Calculated properties

crystal, symmetry, system, theory, remark, result, experimental value
CeH2P2O6, P-3m1, "sheet, 1 layer", MACE-MPA-0+D3(BJ) (machine-learned potential), -, cleaving energy 0.3 J m⁻², -
MoCrC, P3m1, "(11-20) surface, 5.9 Å film", TASK, -, computed band gap 0.0 eV, -
Y₈C₄Bi, "C2/m, monoclinic", -, PET-OMat-S (machine-learned potential), without LO-TO splitting, top zone-centre optical mode 453 cm^-1, -
chromium(III) oxychloride, -, "point defect N_O in a sheet, 12.5% N", GGA-PBEsol, -, total spin moment per cell 23 μB; highest spin moment of any atom 2.799 μB, -
ScPt, -, "film with its surfaces parallel to the (110) planes, about 14 Å thick, with Ir for the outermost Pt", r²SCAN, -, vacuum work function 3.9 eV, -
Cd4Zn3Se2Te5, R3m, "neutral Cd vacancy (next to 4 Te), 42-atom cell, from the pure elements", r2SCAN+rVV10, doubtful: it includes the strain energy of another functional's geometry, formation enthalpy 2.4 eV, -
Ni₇RhPd₂, "C2, monoclinic", -, GGA-PBEsol, -, DOS within ~0.4 eV of EF 1.481 states/eV per atom; DOS spin polarization near EF -52.33 %; highest spin moment of any atom 0.801 μB; ΔE_mix vs. Immm Rh₄Pd and Immm Ni₄Pd 1.198 meV per atom, -
PtMn, "P4/mmm, tetragonal", "point defect W_Pt, 1 in 16", rVV10, "doubtful: the run may have ended in a false, metastable or unconverged electronic or spin state", DOS within ~0.4 eV of EF 0.762 states/eV per atom; highest spin moment of any atom 3.249 μB, -
α-quartz GeO2, P3121, "Te substituting for Ge, 1 in 9", HSE, -, computed widest DOS gap near the Fermi level EF 4.561 eV; computed highest occupied to lowest unoccupied eigenvalue gap 4.561 eV, "undoped GeO2 (hexagonal, quartz type, P3121): band gap 6.6 eV"
Ca2Al2O5, Fmmm, "In substituting for Al (4-fold site), 1 in 8", HSE, -, computed widest DOS gap near the Fermi level EF 4.222 eV; computed highest occupied to lowest unoccupied eigenvalue gap 4.222 eV, -
NbRh2Zn, I4/mmm, "neutral Rh-on-Nb antisite, 32-atom cell, from the pure elements", r²SCAN, -, formation enthalpy 1.5 eV, -
Sc₂ZrIn, "I4/mmm, tetragonal", "(100) surface plane, 13.1 Å film", GGA-PBEsol, -, DOS within ~0.2 eV of EF 1.511 states/eV per atom, -